{"compound": "tantalum phosphide (TaP)", "space_group": "I4₁md, #109", "method": "r2SCAN meta-GGA", "ΔHf [eV atom⁻¹]": -1.03}